According to r2SCAN, ScPd$_{2}$Sn (No. 194) (nonmagnetic calculation) has a heat of formation of -0.8 eV/atom.
According to PBE, Ta$_{2}$WNi$_{2}$B (No. 63) has a heat of formation of -0.4 eV/atom.
According to r2SCAN, Rb2LiVO4 (I-4) has a heat of formation of -2.4 eV/atom.
According to r2SCAN, Mg$_{2}$Ga (No. 190) has a heat of formation of -0.2 eV/atom. Experiment gives Mg2Ga (P-62c) a formation enthalpy of -35.1 kJ/mol, or -0.12126 eV/atom (referred to solid Mg and solid Ga).
At the r2SCAN level, EuPdBi (No. 62) shows a heat of formation of -0.9 eV/atom.
At the r2SCAN level, CsLiCo$_{4}$As$_{4}$ (No. 123) shows a heat of formation of -0.3 eV/atom.
At the r2SCAN+rVV10 level, TiBe$_{2}$ZnGe$_{2}$ (No. 99) shows a heat of formation of 0.0 eV/atom.
At the PBE level, simmonsite (Na$_{2}$LiAlF$_{6}$) shows a heat of formation of -3.2 eV/atom.
According to r2SCAN, Na$_{4}$Li$_{2}$Sc$_{4}$S$_{9}$ (No. 156) (nonmagnetic calculation) has a heat of formation of -1.9 eV/atom.
According to HSE06, CsKSn$_{2}$Bi$_{2}$ (No. 156) has a heat of formation of -0.3 eV/atom.
At the r2SCAN level, La$_{2}$Pd$_{2}$Cd (No. 127) shows a heat of formation of -0.8 eV/atom.
According to r2SCAN, EuZn$_{2}$As$_{2}$ (No. 164) has a heat of formation of -0.8 eV/atom.
According to r2SCAN+U, CuNiF$_{5}$ (No. 2) has a heat of formation of -1.8 eV/atom.
According to r2SCAN, NaMn4HO4 (I-4) has a heat of formation of -1.5 eV/atom.
According to r2SCAN, BaPb(CN$_{2}$)$_{2}$ (No. 166) has a heat of formation of -0.4 eV/atom.
According to r2SCAN+U+rVV10, CrCl2 (P21/m) has a heat of formation of -1.3 eV/atom. Experiment gives CrCl2 (orthorhombic, Pnnm) a formation enthalpy of -395.4 kJ/mol (298 K).
According to r2SCAN+rVV10, Na$_{2}$BeSnSe$_{4}$ (No. 5) has a heat of formation of -0.9 eV/atom.
According to r2SCAN+rVV10, CsPb2InO6 (Immm) has a heat of formation of -1.4 eV/atom.
According to r2SCANh, CaCdO$_{2}$ (No. 186) has a heat of formation of -2.2 eV/atom.
According to PBE, BaLaAuSn (No. 216) has a heat of formation of -0.7 eV/atom.
At the r2SCAN level, CsSe (No. 71) shows a heat of formation of -1.1 eV/atom.
According to r2SCAN+rVV10, Cu2ThSe3 (C2/m) has a heat of formation of -1.1 eV/atom.
At the r2SCAN level, Ca2Cu15Ag2 (R-3m) shows a heat of formation of 0.0 eV/atom.
According to r2SCAN, ScMgPd$_{2}$ (No. 225) has a heat of formation of -0.8 eV/atom.
According to PBE, CoB (Cmcm) (no spin) has a heat of formation of -0.4 eV/atom.
According to r2SCAN, rocksalt BaPo has a heat of formation of -1.9 eV/atom.
At the r2SCANh level, NaLi$_{3}$TiO$_{4}$ (No. 215) shows a heat of formation of -2.4 eV/atom.
According to PBE, TiBF (Cmcm) has a heat of formation of -1.7 eV/atom.
At the r2SCAN level, CoNi$_{4}$Si (No. 38) shows a heat of formation of -0.2 eV/atom.
According to r2SCAN, β-KBiSe$_{2}$ has a heat of formation of -0.9 eV/atom.
According to r2SCAN, MnCoSb (No. 166) has a heat of formation of -0.1 eV/atom.
At the r2SCAN level, SrSiF$_{6}$ (No. 148) shows a heat of formation of -3.8 eV/atom.